## Cs1 Hg1 Se3 Y1 (Cmcm, #63)
r2SCAN+rVV10 and r2SCAN results
mean longitudinal polar phonon: 20 meV

## ordered BaTe0.5Se2.5 (Cm, #8), calculated at 300 K
r2SCAN+rVV10 results
frequency below which heat is carried (50%): 30 cm-1
frequency below which heat is carried (90%): 68 cm-1

## Rh3 Sc2 Sn2 (R3m, #160)
r²SCAN results
nearest neighbours (Sc–Rh): 2.69 Å
nearest neighbours (Rh–Sn): 2.70 Å

## C6H8MnO4S2 (P21212, #18)
r2SCAN+rVV10 and HSE06 results
electronic permittivity: 2.92
ionic permittivity: 1.51
refractive index: 1.71
birefringence: 0.107
reflectance below the gap: 0.068
electronic polarisability: 19.4 Å³ per formula unit

## O2 Rh1 (P42/mnm, #136)
r²SCAN results
compliances at 0 K (S11 + S12): 2.44 1/TPa
compliances at 0 K (S13): -0.78 1/TPa
compliances at 0 K (S33): 2.37 1/TPa

## CsGa7 (R-3m)
HSE06 + spin-orbit coupling results
undoped carriers of each sign (300 K): 5.7e+20 per cm³
undoped carriers of each sign (600 K): 5.8e+20 per cm³
undoped carriers of each sign (900 K): 6e+20 per cm³

## Nd3 O7 Ta1 (C2221, #20), calculated at 300 K
r²SCAN results
lattice thermal conductivity (a): 2.0 W/(m K)
lattice thermal conductivity (b): 2.5 W/(m K)
lattice thermal conductivity (c): 4.2 W/(m K)

## In2 P4 Sn1 Zn1 (I-42m, #121), mobile holes (h⁺)
HSE06 + spin-orbit coupling results
Seebeck coefficient at 300 K (doping 1e+18 per cm³): 491 μV/K
Seebeck coefficient at 300 K (doping 1e+19 per cm³): 300 μV/K
Seebeck coefficient at 300 K (doping 1e+20 per cm³): 143 μV/K
Seebeck coefficient at 300 K (doping 1e+21 per cm³): 44 μV/K

## Ge1 S2 (I-42d, #122)
r²SCAN results
remark: signs depend on the cell's orientation
Pockels coefficient (r41): -4.13 pm/V
Pockels coefficient (r63): -3.89 pm/V

## Cu1 Lu1 O3 (Pnma, #62), calculated at 600 K
r²SCAN results
lattice thermal conductivity: 3.7 W/(m K)
isotopically pure lattice thermal conductivity: 3.7 W/(m K)
lattice thermal conductivity in 100 nm grains: 3.0 W/(m K)
lattice thermal diffusivity: 1.0 mm²/s
isochoric heat capacity: 3.57 MJ/(m³ K)
heat capacity weighted anharmonic linewidth percent of frequency: 3.4

## ordered Sr0.5Ca0.5O (R-3m, #166), CB electrons
r2SCAN + spin-orbit coupling results
Seebeck coefficient at 900 K (doping 1e+18 per cm³): -666 μV/K
Seebeck coefficient at 900 K (doping 1e+19 per cm³): -468 μV/K
Seebeck coefficient at 900 K (doping 1e+20 per cm³): -274 μV/K
Seebeck coefficient at 900 K (doping 1e+21 per cm³): -106 μV/K

## B2 K2 O6 Zr1 (R-3m, #166), calculated at 600 K
r²SCAN results
lattice thermal conductivity within one 100 nm grain (a): 2.4 W/(m K)
lattice thermal conductivity within one 100 nm grain (b): 2.4 W/(m K)
lattice thermal conductivity within one 100 nm grain (c): 1.0 W/(m K)

## Ca2 Ga1 O6 Ru1 (P21/c, #14), calculated at 300 K
r²SCAN results
cubic forces at classical thermal displacements percent of harmonic: 15
four phonon percent of heat carrying phonons scattering: 6
tunnelling percent of conductivity: 9

## Mn1 O6 Ti2 Zn1 (R3, #146)
r2SCAN+U results
calculated band gap: 2.5 eV

## B3 In1 O6 (C2, #5), CB electrons
r2SCAN + spin-orbit coupling results
Seebeck coefficient at 900 K (doping 1e+18 per cm³): -575 μV/K
Seebeck coefficient at 900 K (doping 1e+19 per cm³): -378 μV/K
Seebeck coefficient at 900 K (doping 1e+20 per cm³): -190 μV/K
Seebeck coefficient at 900 K (doping 1e+21 per cm³): -58 μV/K

## HfS3 (P21/m)
r2SCAN+rVV10 results
vibrational free energy (50 K): 43 meV/atom
vibrational free energy (100 K): 40 meV/atom
vibrational free energy (200 K): 25 meV/atom
vibrational free energy (298 K): 1 meV/atom
vibrational free energy (600 K): -113 meV/atom
vibrational free energy (1000 K): -324 meV/atom